Computed values

| compound | case | theory | remark | result |
|---|---|---|---|---|
| zircon-type HfSiO₄ | B_Si–P_Si complex, charge state 0, Cs symmetry | PBEsol at r2SCAN's lattice | - | average distance between the defect P atom and 4 neighboring O atoms 1.549 Å; average distance between the defect B atom and 4 neighboring O atoms 1.512 Å |
| amorphous indium gallium zinc oxide with an atomic ratio of In:Ga:Zn = 2:1:3 | O atom (neighbours Ga at 2.01 Å (which has 4 O), Ga at 2.01 Å (4 O), Zn at 2.06 Å (4 O), Zn at 2.14 Å (4 O); 2.21 Å from the defect) at an O vacancy (charge +2; the missing O was bonded to 1 In, 1 Ga and 2 Zn; nearest metals Zn at 2.1 Å, Zn at 2.2 Å, In at 2.4 Å, Ga at 2.5 Å and In at 3.0 Å), 1 eV broadening, energies calibrated against the measured ZnO peak | r2SCAN with half a core hole | not checked against measurements; a learned potential made the glass | height of the only peak in the O K-edge absorption cross-section 1.92 Mb |